Calculated properties

DFT-HSE06 run on C (space group Fd-3m, cubic), N_{C}-N_{C} pair (remark: shallow levels aren't counted) finished: highest stable charge = 1 e, lowest stable charge = 0 e
DD-RSH-CAM run on MgZn2S3 (space group Imm2, orthorhombic), Al_{Zn} (remark: further charges may be stable) finished: transition level above valence band (+1/-1) = 4.36 eV, transition level below conduction band (+1/-1) = 0.16 eV
DFT-HSE06 run on hexagonal La2O3, N_{O}-Y_{La} pair (remark: the host may rearrange around N_O–Y_La(+5); N_O–Y_La(+5) may not be converged; the host may rearrange around N_O–Y_La(+4)) finished: transition level above valence band (+5/+4) = 1.26 eV, transition level below conduction band (+5/+4) = 4.04 eV
DFT-HSE06 run on Mg6NiO8 (space group Fm-3m, cubic), (100) facet, top layer O, then Mg4O2, from the bulk band edges finished: ionization potential = 6.6 eV